Simulation summary

amorphous Ga2O3, O atom (bonded to 3 Ga at 1.81 to 2.23 Å), defect-free, quenched sample 3
functional: r2SCAN meta-GGA
remark: such values missed their lab check; a learned potential made the glass
C_Q(¹⁷O): 4.18 MHz
η_Q: 0.04